Simulation summary

transition-state theory on HSE06-D3(BJ)//r²SCAN+rVV10 with a ωB97M-V cluster correction predicts that the reaction SiCl4(g) + H* → SiCl3* + HCl(g) (exchange with a surface group; the two bonds swap partners) at a surface Ge atom on Ge(111)-H surface (surface supercell of 1.25 nm²) (remark: not checked against measurements) has a log10(rate/s⁻¹) per free site from the gas at 1 Torr, 300 °C of -17.0, a log10(rate/s⁻¹) per free site from the gas at 1 Torr, 400 °C of -14.1, a log10(rate/s⁻¹) per free site from the gas at 1 Torr, 500 °C of -11.9, a log10(k/s⁻¹) from the adsorbed state at 300 °C of -8.9, a log10(k/s⁻¹) from the adsorbed state at 400 °C of -5.6 and a log10(k/s⁻¹) from the adsorbed state at 500 °C of -3.2. transition-state theory on r²SCAN+rVV10 predicts that the etch step (*O)3Si(OH) + HF(g) → (*O)3SiF + H2O(g) (HF replacing OH) on a-SiO2 slab carrying 1.4 free OH per nm² of surface (four-coordinate Si site, Si-O = 1.62/1.63/1.65/1.66 Å in the initial state, 1.62 Å bond dissociates, 1.45 nm² periodic cell) (remark: this method missed its lab check on barriers; one patch of a glass that a learned potential made; one site of one small amorphous model; the surface is metastable, as it has a lower form) has a log10(r/s⁻¹) for barrier crossing per vacant site from the gas at 1 Torr and 25 °C of -5.7, a log10(r/s⁻¹) for barrier crossing per vacant site from the gas at 1 Torr and 250 °C of -2.2, a log10(r/s⁻¹) for barrier crossing per vacant site from the gas at 1 Torr and 600 °C of -0.4, a log10(k/s⁻¹) for barrier crossing from the adsorbed state at 25 °C of -3.7, a log10(k/s⁻¹) for barrier crossing from the adsorbed state at 250 °C of 2.9 and a log10(k/s⁻¹) for barrier crossing from the adsorbed state at 600 °C of 6.3.